Calculated properties

Compound	Case	Theory	Remark	Result
wurtzite AlN with Mg on 12.5% of the cation sites and Hf on 12.5% of the cation sites	stress-free, one quasi-random Al36Mg6Hf6N48 cell, uniform polarization reversal through the layered hexagonal structure	DFT-LDA	not checked against measurements	barrier height for polarization switching 85.8 meV per formula unit; ΔE between final and initial polarization states, E_final − E_initial, with dopants kept on their original sites -7.0 meV per formula unit; half the switched polarization along c 118.7 μC/cm²
aluminum-doped ZrO₂ in the polar Pca2_1 phase, Al on 6.25% of cation sites with compensating V_O on 1.56% of O sites	(001) thin film, in-plane biaxial strain -1%, one Zr₃₀Al₂O₆₃ quasirandom supercell, homogeneous ferroelectric switching with the path passing through the tetragonal polymorph	HSE06 on r2SCAN+rVV10 geometries	not checked against measurements	barrier height for polarization switching 41.7 meV per formula unit
wurtzite GaN with In on 33.3% of the cation sites	(0001) film at -2% biaxial strain, one quasi-random Ga32In16N48 cell, lowest unconstrained path found for polarization reversal in 48 formula units	r²SCAN	not checked against measurements	barrier height for polarization switching 110.2 meV per formula unit
polar orthorhombic (Pca21) ZrO2	(111) film at -1% biaxial strain, lowest unconstrained path found for polarization reversal in 32 formula units	r²SCAN	not checked against measurements	barrier height for polarization switching 37.0 meV per formula unit
manganese-doped ZrO₂ in the polar Pca2_1 phase, Mn on 6.25% of cation sites with compensating V_O on 3.12% of O sites	fully relaxed, one Zr₃₀Mn₂O₆₂ SQS, uniform switching through the tetragonal P4_2/nmc structure	DFT-LDA	not checked against measurements; probably an upper bound	barrier height for polarization switching 22.9 meV per formula unit
Pca2₁ Hf₀.₅Zr₀.₅O₂ with 6.25% Ta on cation sites and 3.12% N on anion sites	unstressed, one Hf₁₅Zr₁₅Ta₂O₆₂N₂ SQS, +P to −P along the lowest unconstrained path located, 32 f.u. switched	DFT-LDA	not checked against measurements	barrier height for polarization switching 56.5 meV per formula unit
GaN (wurtzite), Sc content 25% of cation sites	uniform switching path through layered-hexagonal, (0001) film, ε_biax = +1%, one quasirandom Ga₃₆Sc₁₂N₄₈ cell	r²SCAN	not checked against measurements	barrier height for polarization switching 334.9 meV per formula unit; ΔE between final and initial polarization states, E_final − E_initial, with dopants kept on their original sites 2.3 meV per formula unit
zinc-doped Hf₀.₅Zr₀.₅O₂ in the polar Pca2_1 phase, Zn on 3.12% of cation sites with compensating V_O on 1.56% of O sites	0 GPa, one Zr₁₆Hf₁₅ZnO₆₃ quasirandom supercell, spatially uniform +P to −P switching, cross-plane oxygen motion through Pbcm	r2SCAN+rVV10	not checked against measurements	barrier height for polarization switching 141.3 meV per formula unit; ΔE between final and initial polarization states, E_final − E_initial, with dopants kept on their original sites 0.9 meV per formula unit; half the switched polarization along c 66.6 μC/cm²
polar orthorhombic (Pca21) Hf0.5Zr0.5O2 with La on 3.12% of the cation sites and Ta on 3.12% of the cation sites	stress-free, one quasi-random Hf15Zr15LaTaO64 cell, uniform polarization reversal with oxygen crossing the cation planes, through Pbcm	HSE06 on r2SCAN+rVV10 geometries	not checked against measurements	barrier height for polarization switching 174.8 meV per formula unit
wurtzite AlN with Zn on 6.25% of the cation sites and W on 2.08% of the cation sites	stress-free, one quasi-random Al44Zn3WN48 cell, lowest unconstrained path found for polarization reversal in 48 formula units	r2SCAN+rVV10	not checked against measurements	barrier height for polarization switching 77.3 meV per formula unit
wurtzite AlN with Ca on 8.33% of the cation sites and Ge on 8.33% of the cation sites	stress-free, one quasi-random Al40Ca4Ge4N48 cell, lowest unconstrained path found for polarization reversal in 48 formula units	DFT-LDA	not checked against measurements	barrier height for polarization switching 79.4 meV per formula unit
ZnO (wurtzite), Mg content 75% of cation sites	stress-free, single Mg₃₆Zn₁₂O₄₈ special quasirandom structure, collective polarization reversal through the hexagonal-BN-like intermediate	DFT-LDA	not checked against measurements	barrier height for polarization switching 9.4 meV per formula unit; ΔE between final and initial polarization states, E_final − E_initial, with dopants kept on their original sites -0.2 meV per formula unit
scandium-doped Hf₀.₅Zr₀.₅O₂ in the polar Pca2_1 phase, Sc on 6.25% of cation sites with compensating V_O on 1.56% of O sites	(001) thin film, in-plane biaxial strain -3%, one Hf₁₅Zr₁₅Sc₂O₆₃ quasirandom supercell, homogeneous ferroelectric switching with the path passing through the tetragonal polymorph	r²SCAN	not checked against measurements	barrier height for polarization switching 49.4 meV per formula unit; ΔE between final and initial polarization states, E_final − E_initial, with dopants kept on their original sites 7.2 meV per formula unit; half the switched polarization along c 57.7 μC/cm²
AlN (wurtzite), B content 16.7% of cation sites	uniform switching path through layered-hexagonal, (0001) film, ε_biax = -2%, one quasirandom Al₄₀B₈N₄₈ cell	r2SCAN+rVV10	not checked against measurements	barrier height for polarization switching 441.9 meV per formula unit; ΔE between final and initial polarization states, E_final − E_initial, with dopants kept on their original sites 1.3 meV per formula unit
Ga₀.₇₅Sc₀.₂₅N (wurtzite), Al content 50% of cation sites	stress-free, single Al₂₄Sc₁₂Ga₁₂N₄₈ special quasirandom structure, collective polarization reversal through the hexagonal-BN-like intermediate	HSE06 on r2SCAN+rVV10 geometries	not checked against measurements	barrier height for polarization switching 173.8 meV per formula unit
neodymium-doped HfO₂ in the polar Pca2_1 phase, Nd on 12.5% of cation sites with compensating V_O on 3.12% of O sites	unstressed, one Hf₂₈Nd₄O₆₂ SQS, +P to −P along the lowest unconstrained path located, 32 f.u. switched	GGA-PBEsol	not checked against measurements; the polar phase is strongly distorted	barrier height for polarization switching 64.4 meV per formula unit